DFT results

VFeRuIr intermetallic (Pmmm) by DFT (r2SCAN) -> enthalpy of formation -0.26 eV/atom
Cs₂KMn(CN)₆ (P2₁/c) by DFT (r2SCAN) -> enthalpy of formation -0.21 eV/atom
barium iron hafnium oxide (Ba₃Fe₂HfO₈) (P3̄m1) by r²SCAN+U -> enthalpy of formation -2.79 eV/atom
Tl2AgCuCl5 (Cmc21) by r²SCAN+U+rVV10 -> enthalpy of formation -0.87 eV/atom
Sc6Ir7Ga16 (Fm-3m) by DFT (r2SCAN) -> enthalpy of formation -0.70 eV/atom
Ag2ZnSbS4 (I-4) by DFT (r2SCAN) -> enthalpy of formation -0.30 eV/atom
zirconium tantalum indium carbide (Zr₂Ta₄In₃C₃) (C2/c) by DFT (r2SCAN) -> enthalpy of formation -0.62 eV/atom
yttrium platinum germanide (Y₃Pt₂Ge₃) (Cmcm) by DFT (r2SCAN) -> enthalpy of formation -1.17 eV/atom
YbCd₂ intermetallic (P6₃/mmc) by DFT (r2SCAN) -> enthalpy of formation -0.36 eV/atom
KAgCu2Te2 (C2/m) by r²SCAN+rVV10 -> enthalpy of formation -0.40 eV/atom
Ti₃Ru₂Ir intermetallic (P4/mmm) by DFT (r2SCAN) -> enthalpy of formation -0.86 eV/atom
NiCoSb₂S₂ (P2₁) by DFT (r2SCAN) -> enthalpy of formation -0.34 eV/atom
BaGe(BO₃)₂ (R3̄) by DFT (r2SCAN) -> enthalpy of formation -2.57 eV/atom
cesium zinc fluoride (CsZn₃F₉) (P6/mmm) by DFT (r2SCAN) -> enthalpy of formation -2.30 eV/atom
Mn₃(P₂O₇)₂ (P1) by r²SCAN+U -> enthalpy of formation -2.33 eV/atom
lanthanum platinum silicide (La₂PtSi₃) (P6/mmm) by DFT (r2SCAN) -> enthalpy of formation -1.10 eV/atom